First-principles data

Crystal  Functional  Calculated Eg^dir [eV]  Calculated Eg (with SOC) [eV]  Density [g/cm³]  Energy relative to competing phases [meV per atom]
double perovskite La2MgGeO6  HSE  6.23  6.10  6.69  3